Computed values

Task: estimate the r²SCAN+rVV10 result for triclinic Cu₄(SO₄)Se [P-1].
Answer: formation energy -0.76 eV atom⁻¹

Q: What does r2SCAN give for tetragonal manganese rhodium carbide Mn₉Rh₉C₂ [P4₂/m]?
A: The formation energy is -0.29 eV atom⁻¹.

Q: What does r2SCAN give for triclinic KTiCd₅ intermetallic [P-1]?
A: The formation energy is -0.05 eV atom⁻¹.

Q: What does r2SCAN give for Sr2WO4S [P4/mbm]?
A: The formation energy is -2.50 eV atom⁻¹.

Q: What does r²SCAN+rVV10 give for Mo3Te5 [Pm]?
A: The formation energy is -0.26 eV atom⁻¹.

Q: What does PBEsol give for cubic HoIr₃ intermetallic [Pm-3m]?
A: The formation energy is -0.43 eV atom⁻¹.

Task: estimate the r²SCAN+rVV10 result for FeCrTe5 [Pnnm].
Answer: formation energy -0.16 eV atom⁻¹

Q: What does r²SCAN+U+rVV10 give for triclinic yttrium bismuth cobalt oxide YBiCoO₆ [P-1]?
A: The formation energy is -1.80 eV atom⁻¹.

Q: What does r2SCAN give for tetragonal NbPdZn₂ intermetallic [P4/mmm]?
A: The formation energy is -0.35 eV atom⁻¹.

Q: What does r2SCAN give for orthorhombic zinc indium silicide Zn₃InSi [Amm2]?
A: The formation energy is 0.05 eV atom⁻¹.

Task: estimate the r2SCAN result for orthorhombic nickel silicide NiSi₃ [Cmcm] (nonmagnetic calculation).
Answer: formation energy -0.17 eV atom⁻¹

Task: estimate the r²SCAN+U result for triclinic manganese molybdenum oxide Mn₂MoO₆ [P-1].
Answer: formation energy -1.97 eV atom⁻¹

Q: What does r2SCAN give for Au2RuMoO6 [Pc]?
A: The formation energy is -1.10 eV atom⁻¹.

Q: What does r2SCAN give for triclinic silver zirconium oxide AgZrO₃ [P-1]?
A: The formation energy is -2.14 eV atom⁻¹.

Q: What does r2SCAN give for monoclinic calcium tungsten indium arsenide Ca₃WInAs₅ [Cm]?
A: The formation energy is -0.76 eV atom⁻¹.

Q: What does r2SCAN give for orthorhombic zirconium rhenium boride ZrRe₂B₃ [Cmcm]?
A: The formation energy is -0.41 eV atom⁻¹.